1. TS2 of the aqueous Si(GeH₃)(OH)₂-GeH₃ + H2O reaction (Si–Ge cleavage, cluster model of SiGe), 4 further explicit waters, in pure water, associative path; at this point: Si-Ge breaks and H transfer: ωB97M-V/SMD//B3LYP-D4 Si-Ge WBO (bond to leaving group) 0.20, q_IAO(central Si) 1.48 e, q_IAO(leaving Ge) -0.36 e
2. oxygen vacancy (V_O) in the vicinity of the GeO₂/Ge(001) interface, 5.1 Å into the amorphous GeO2 from interface 2, total charge 0, reaction: Ge-Ge + a free H atom → Ge• + H-Ge, or a bridge of H: DFT-r2SCAN (remark: one path at one site in one model; a doubtful saddle; may include a change elsewhere in the stack; no saddle lies above both ends; not checked against measurements) reverse energy barrier 2.20 eV
3. gaseous SnH2Et, name: ethyldihydridotin: G0W0@ωB97X-D3(BJ)//ωB97X-D3(BJ) (remark: not checked against measurements) electron binding energy of occupied level 1, numbered downward from the highest with degenerate levels taken together 8.0 eV, electron binding energy of occupied level 2, numbered downward from the highest with degenerate levels taken together 10.1 eV, electron binding energy of occupied level 3, numbered downward from the highest with degenerate levels taken together 10.5 eV, electron binding energy of occupied level 4, numbered downward from the highest with degenerate levels taken together 11.2 eV, electron binding energy of occupied level 5, numbered downward from the highest with degenerate levels taken together 11.5 eV, electron binding energy of occupied level 6, numbered downward from the highest with degenerate levels taken together 12.9 eV
4. non-crystalline In–Ga–Zn oxide with [In]:[Ga]:[Zn] = 1:3:2, Ga atom (bonded to 4 O; 3.96 Å from the defect) at interstitial H (charge +1; as a hydroxyl; nearest metals Zn at 2.2 Å, Zn at 2.4 Å, In at 2.6 Å, Zn at 2.6 Å and Ga at 2.9 Å): DFT-r2SCAN (remark: such values missed their lab check; a learned potential made the glass) ⁷¹Ga C_Q -15.5 MHz, quadrupolar asymmetry parameter ηQ 0.34
5. hydroxylated (-111)-oriented monoclinic HfO₂ surface with 2.3 × 10¹⁴ terminal and 2.3 × 10¹⁴ bridging OH per cm², band of the antisymmetric deformation of CH3 bonded to C (4 modes per cell) at the reacting site after the step O-H* + AlEt3 → O-AlEt2* + C2H6, cell covering 1.3 square nanometres: r2SCAN+rVV10 (remark: not checked against measurements; the product may have lower forms) absolute IR intensity A per cell (E-field perpendicular to the surface) 4.9 km/mol
6. wurtzite polymorph of GaN with As substituting for 2.08 of every 100 anions, zero stress, Ga₄₈N₄₇As supercell, homogeneous polarization switching via the layered hexagonal phase: HSE06 on r2SCAN+rVV10 geometries (remark: not checked against measurements) ferroelectric switching barrier 491.1 meV per formula unit
7. aqueous conversion of [WF2(OH)2(H2O)2] (distorted octahedral, triplet) to [WOF2(H2O)3] (octahedral, singlet), balanced with H2O(l): r2SCAN-D4/SMD//B3LYP-D4 with no outer waters (remark: not checked against measurements) standard ΔG at 25 °C 68.9 kJ mol⁻¹
8. gas-phase protolysis MoO2(acac)2 + HN(CH3)2 → MoO2(N(CH3)2)(acac) + Hacac, Hacac: acetylacetone (enol), acac: acetylacetonate: transition-state theory with Eckart tunneling on ωB97M-V//ωB97X-D3(BJ) (remark: this method missed its lab check on rates) log10 P_rxn (per collision, T = 100 °C, high-pressure limit) -7.8, log10 P_rxn (per collision, T = 200 °C, high-pressure limit) -7.5, log10 P_rxn (per collision, T = 300 °C, high-pressure limit) -7.2, log10 P_rxn (per collision, T = 400 °C, high-pressure limit) -7.0
9. the reaction CH2CH(CH2)O* + O* → CH2CH(CH)O* + OH* on Ir(100): rev-vdW-DF2 (remark: this method missed its lab check) E_act vs. separately adsorbed reactants 0.97 eV
10. gas-phase dissociative ionization e⁻ + Pt(MeCp)HMe2 → PtHMe2⁺ + MeCp + 2 e⁻: r2SCAN-D4//ωB97X-D3(BJ) (remark: not checked against measurements) thermodynamic threshold (T = 0 K) 10.04 eV
11. thermal ALD of W on W(110) from W(CO)6, then N2O, doses: 10 Pa for 2 s then 100 Pa for 10 s, with 5 s purges: a mean-field microkinetic model on r2SCAN+rVV10//rev-vdW-DF2 (worse than guessing on published processes) (remark: this model missed its lab check; the model has no sink for the precursor's carbon, so any that stays limits growth; saturation is unsure, as dense layers rebuild the surface) low-temperature edge of the ALD window for temperatures scanned from 50 to 400 °C 325 °C
12. monoclinic ZrO2 (P21/c), Ir on Zr's site, charge 0, spin 1/2, about C1 symmetry, nucleus: O with 1 Ir at 1.98 Å and 2 Zr at 2.08 to 2.11 Å, 1.98 Å from the atom with the most spin: DD-PBE0 on HSE06 geometries ¹⁷O isotropic hyperfine coupling constant -2.13 MHz, ¹⁷O dipolar hyperfine coupling T (A∥ = a_iso + 2T) -4.53 MHz, ¹⁷O CQ -5.46 MHz, ∫(ρ↑ − ρ↓) dV over the atom's Voronoi cell 0.019 electrons
13. tetragonal SrTiO₃(001) (TiO₂ termination), clean at the outset, carrying 0.8 adsorbed HBr per nm², reaction HBr(g) → HBr(surface, split or whole), simulation cell with a 1.21 nm² cross-section parallel to the surface: HSE06//r2SCAN+rVV10 (remark: not checked against measurements) integral reaction energy at this coverage, averaged from zero coverage -1.78 eV
14. NiCl₂/SiH₃N(CH₃)₂ thermal ALD of NiSi on Ni/Si-terminated NiSi(010), cell axes ordered b < a < c, doses: 10 Pa for 2 s then 100 Pa for 10 s, with 5 s purges: a mean-field microkinetic model on rev-vdW-DF2 (worse than guessing on published processes) (remark: this model missed its lab check; growth may be false or begin too cold, as the functionals may put it too far downhill; growth from the precursor alone may be false; some by-products' volatility is assumed; saturation is unsure, as dense layers rebuild the surface; unlimited, CVD-like growth from an endless supply of gas, off the film's composition, with solid C favoured; the amount may depend on the film's assumed reach) net Ni deposition per ALD cycle at 300 °C 34 atoms/nm², net Si deposition per ALD cycle at 300 °C 68 atoms/nm², net Ni deposition per ALD cycle at 400 °C 55 atoms/nm², net Si deposition per ALD cycle at 400 °C 110 atoms/nm²
15. amorphous In-Ga-Zn oxide (In:Ga:Zn = 1:2:1), Ga atom (neighbours O at 1.91, 1.92, 1.94 and 2.02 Å; H at 1.60 Å; nearest metal Ga at 2.93 Å; 1.6 Å from the defect) at an O vacancy holding one H (charge -1; as H on metal; the missing O was bonded to 1 In and 2 Ga; nearest metals Ga at 1.7 Å, Ga at 2.1 Å, Ga at 2.5 Å, In at 3.2 Å and In at 3.4 Å): LAK on r2SCAN geometries (remark: such values missed their lab check; a learned potential made the glass; metals trap two of the electrons, and in HSE06 such forms are almost never as stable as charge +1; includes a lasting rearrangement of the glass) ⁷¹Ga C_Q 7.9 MHz, quadrupolar asymmetry parameter ηQ 0.83
16. In on Si's site near the interface of amorphous SiO2 on amorphous InGaZnO4, 0.3 Å into the amorphous SiO2 from interface 2, at a site bonded to 4 O: DFT-r2SCAN (remark: one site in one model; the same calculation in HSE06 missed its lab check) defect level (0/-1) above EV of a-InGaZnO₄ 0.10 eV
17. a-InGaO (In:Ga = 2:1), O atom (bonded to 1 In and 2 Ga; to 1 In and 3 Ga without the defect; 3.92 Å from the defect) at an O vacancy with one H 2.6 Å away (charge -1; as H on metal; the missing O was bonded to 2 In and 1 Ga; the metals nearest to the vacant site are In at 1.4 Å, In at 1.9 Å, Ga at 2.2 Å, In at 3.4 Å and In at 3.4 Å): DFT-r2SCAN (remark: such values missed their lab check; a learned potential made the glass; metals trap two of the electrons, and in HSE06 such forms are almost never as stable as charge +1; the sign means little, as η is near 1) electric quadrupole coupling constant C_Q of the O-17 nucleus 3.19 MHz, quadrupolar asymmetry parameter ηQ 0.99
18. bixbyite indium oxide, complex of a substitutional Zn impurity at the In site and a substitutional Ge impurity at the In site, charge 0, on the In site with 6 O at 2.18 Å and the In site with 6 O at 2.13 to 2.23 Å, atom: Zn with 6 O at 2.03 to 2.55 Å, part of the defect: DFT-r2SCAN ground-state q_Bader(Zn) 1.35 e
19. extra hydrogen atom in an interstitial position near the boundary between Al₂O₃ (amorphous) and In₂O₃(001) (bixbyite), 0.6 Å into the amorphous Al2O3 from interface 2, bonded to 1 O at charge +1, bonded to 2 Al at charge -1, Fermi level at the VBM of bixbyite In2O3, against H2 molecules: HISS (remark: one site in one model; its depth differs with its charge; not checked against measurements) defect formation energy in charge state -1 5.24 eV
20. a-InZnO (In:Zn = 2:1), O atom (bonded to 2 In and 1 Zn; 3.84 Å from the defect) at interstitial H (charge +1; as a hydroxyl; nearest metals In at 2.6 Å, In at 2.7 Å, In at 3.0 Å, In at 3.1 Å and In at 3.1 Å): HSE06 on r2SCAN geometries (remark: such values missed their lab check; a learned potential made the glass; includes a lasting rearrangement of the glass) electric quadrupole coupling constant C_Q of the O-17 nucleus -2.73 MHz
21. additional cobalt atom in the amorphous Nb₂O₅ matrix, cell average, taking the minimum-energy configuration from each cell: DD-PBE0 on r2SCAN geometries (remark: not checked against measurements; a learned potential made the glass) trap level Et − Ev (3+/2+) 1.78 eV
22. heavily beryllium-doped 3C-SiC (F-43m, doping concentration 3.0×10²¹ cm⁻³, 6.25% Si-site substitution), neutral dopants in a periodic supercell, lattice constants fixed at the undoped r2SCAN values, -43m site symmetry, without SOC: TASK on r2SCAN geometries (remark: not checked against measurements; another form is close in energy, and other methods may prefer it) magnetic moment per dopant atom 0.40 μ_B, on-site magnetic moment of beryllium 0.02 μ_B, magnetic moment on the nearest neighbors of Be 0.16 μ_B
23. uncoated RuO₂(110) substrate, ordered monolayer of the thiol C8H18S (R-SH → RS* + H*, R = octyl, H* on a surface anion), molecular coverage 5.1 nm⁻², 2 per periodic cell: rev-vdW-DF2 (remark: not checked against measurements; r2SCAN+rVV10's magnetism here may be an artefact) work function of the bare surface 5.70 eV
24. amorphous Zr2Al2O7, one Kr atom, at one cell's bottleneck, centred 1.89 Å from the nearest atom of the undisturbed glass, closest contact Kr to O 2.47 Å: r2SCAN+rVV10 (remark: a learned potential made the glass; bonds of the glass change; a lower path may be missing) jump distance 0.7 Å, max. net displacement of a matrix atom in the diffusion jump 2.4 Å, diffusion barrier of that individual hop from its less stable site, with coarser settings 1.12 eV, diffusion barrier of that individual hop from its more stable site, with coarser settings 1.46 eV